DFT results

Calculations on a Ga atom (bonded to 4 O; 3.58 Å from the defect) at an O vacancy holding one H (charge +1; as H on metal; the missing O was bonded to 1 In, 1 Ga and 1 Zn; nearest metals Ga at 2.0 Å, In at 2.1 Å, Zn at 2.7 Å, In at 3.1 Å and Ga at 3.4 Å) in melt-quenched amorphous InGaZnO4 (quench rate 270 K/ps) with HSE06 on r2SCAN geometries (remark: such values missed their lab check; a learned potential made the glass) yield a quadrupole coupling C_Q of ⁷¹Ga of 12.3 MHz.
With r2SCAN, we obtain for a Ga atom (bonded to 5 O; to 4 O without the defect; 3.45 Å from the defect) at interstitial H (charge -1; as a hydroxyl; nearest metals Ga at 2.5 Å, In at 2.7 Å, Ga at 3.2 Å, In at 3.2 Å and Ga at 3.5 Å) in amorphous multicomponent oxide with In, Ga and Zn cations in a mole ratio of 2:2:1 (remark: such values missed their lab check; a learned potential made the glass; it may ionize in a larger cell; metals trap two of the electrons, and in HSE06 such forms are almost never as stable as charge +1; includes a lasting rearrangement of the glass) a quadrupole coupling C_Q of ⁷¹Ga of -25.8 MHz and a field-gradient asymmetry η of 0.50.
Calculations on a Ga atom (bonded to 6 O; to 5 O without the defect; 3.68 Å from the defect) at an O vacancy (charge +2; the missing O was bonded to 3 Ga; nearest metals Ga at 1.7 Å, Ga at 2.0 Å, Ga at 2.0 Å, Ga at 3.0 Å and Ga at 3.5 Å) in Ga2O3 in the amorphous phase with HSE06 on r2SCAN geometries (remark: such values missed their lab check; a learned potential made the glass; includes a lasting rearrangement of the glass) yield a quadrupole coupling C_Q of ⁷¹Ga of -24.7 MHz.